Computed values

- Mg3Hg2SSe4 in Cm, no. 8: PBEsol volume 26.5 Å³ per atom
- Sn4Au2Sr3 in C2/m, no. 12: r2SCAN volume 28.8 Å³ per atom
- AuCuAg5 in P2/m, no. 10: PET-OMat-S (machine-learned potential) volume 17.0 Å³ per atom
- TiAgScS4 in Imma, no. 74: PBEsol volume 19.9 Å³ per atom
- CdHgTe2 in P3m1: HSE06 volume 35.4 Å³ per atom
- NiLaO6I in P312, no. 149: CHGNet 0.3.0+D3(BJ) (machine-learned potential) volume 13.6 Å³ per atom
- In2AuBaGe in Fmm2, no. 42: PET-OMat-S (machine-learned potential) volume 26.7 Å³ per atom
- Ga4AsP2Bi in P-42m, no. 111: GFN1-xTB (tight binding) volume 26.3 Å³ per atom